First-principles data

initially bare α-Al2O3(0001), after replacing 2.9 O per nm² by S, 1.37 nm² cell by r²SCAN+rVV10 (remark: a rebuilt layer, which a real surface needn't reach) → energy of the highest occupied electronic state in the slab's upper half, with the vacuum level at zero -6.46 eV, LUMO level of the upper half of the slab relative to vacuum -3.37 eV
hydroxylated monoclinic ZrO$_2$(001) with 7.5 μ-OH per nm², after adsorbing 7.5 HF/nm², 1.07 nm² supercell by HSE06//r²SCAN+rVV10 (remark: a rebuilt layer, which a real surface needn't reach) → energy of the highest occupied electronic state in the slab's upper half, with the vacuum level at zero -7.69 eV, LUMO level of the upper half of the slab relative to vacuum -2.24 eV
initially bare GaN(10-10), after adsorbing 12.2 Cl per nm², 0.99 nm² cell by r²SCAN+rVV10 (remark: a rebuilt layer, which a real surface needn't reach) → energy of the highest occupied electronic state in the slab's upper half, with the vacuum level at zero -7.12 eV, LUMO level of the upper half of the slab relative to vacuum -4.69 eV
initially clean rutile GeO$_2$(110) with 1.9 O atoms per nm² each replaced by 2 F atoms, 1.07 nm² supercell by HSE06//r²SCAN+rVV10 (remark: sensitive to the slab's thickness) → energy of the highest occupied electronic state in the slab's upper half, with the vacuum level at zero -9.68 eV, LUMO level of the upper half of the slab relative to vacuum -5.52 eV
hydroxylated monoclinic HfO$_2$(001) with a bridging OH coverage of 7.6 per nm², in which 1.9 OH per nm² have been replaced by Br, 1.05 nm² supercell by HSE06//r²SCAN+rVV10 → energy of the highest occupied electronic state in the slab's upper half, with the vacuum level at zero -7.40 eV, LUMO level of the upper half of the slab relative to vacuum -2.28 eV
a rearranged form of α-cristobalite SiO2(101) with NH2, after replacing 4.9 NH2 per nm² by F, 1.63 nm² cell by HSE06//r²SCAN+rVV10 (remark: a rebuilt layer, which a real surface needn't reach; the surface is metastable, as it has a lower form) → energy of the highest occupied electronic state in the slab's upper half, with the vacuum level at zero -10.07 eV, LUMO level of the upper half of the slab relative to vacuum -1.78 eV
Ge(100)-(2×1), with one H on each dimer atom, after adsorbing 1.6 O per nm², 1.28 nm² cell by HSE06//r²SCAN+rVV10 (remark: a rebuilt layer, which a real surface needn't reach; r2SCAN+rVV10 missed its lab check on level shifts) → energy of the highest occupied electronic state in the slab's upper half, with the vacuum level at zero -5.14 eV, LUMO level of the upper half of the slab relative to vacuum -3.27 eV
fluorinated anatase TiO$_2$(001) (4.7 nm⁻² terminal F) after O→F exchange of 3.1 O nm⁻², 2 F per O, 1.28 nm² supercell by HSE06//r²SCAN+rVV10 (remark: a rebuilt layer, which a real surface needn't reach) → energy of the highest occupied electronic state in the slab's upper half, with the vacuum level at zero -9.91 eV, LUMO level of the upper half of the slab relative to vacuum -6.01 eV
4H-SiC(000$\bar{1}$) with a full H monolayer on the surface C atoms, after 3.1 nm⁻² of the H have been replaced by Br, 0.98 nm² supercell by r²SCAN+rVV10 (remark: on the hexagonally stacked one of this polytype's two terraces; this method missed its lab check on level shifts) → energy of the highest occupied electronic state in the slab's upper half, with the vacuum level at zero -5.28 eV, LUMO level of the upper half of the slab relative to vacuum -2.47 eV
O-covered GaAs(110) at a coverage of 13.3 O atoms/nm², starting from the clean surface, 1.35 nm² supercell by r²SCAN+rVV10 (remark: a rebuilt layer, which a real surface needn't reach; this method missed its lab check on level shifts) → energy of the highest occupied electronic state in the slab's upper half, with the vacuum level at zero -6.14 eV, LUMO level of the upper half of the slab relative to vacuum -3.96 eV
H/Si$_{0.5}$Ge$_{0.5}$(100)-p(2×2) (buckled dimers) at 4.9 H nm⁻², from the clean surface, 1.23 nm² supercell by r²SCAN+rVV10 (remark: one random arrangement of the alloy; this method missed its lab check on level shifts) → energy of the highest occupied electronic state in the slab's upper half, with the vacuum level at zero -5.08 eV, LUMO level of the upper half of the slab relative to vacuum -4.18 eV
β-Si$_3$N$_4$(10$\bar{1}$0) with 4.5 NH$_2$ and 4.5 NH per nm², after adsorbing 1.5 HF per nm², 1.32 nm² supercell by r²SCAN+rVV10 → energy of the highest occupied electronic state in the slab's upper half, with the vacuum level at zero -4.92 eV, LUMO level of the upper half of the slab relative to vacuum -0.66 eV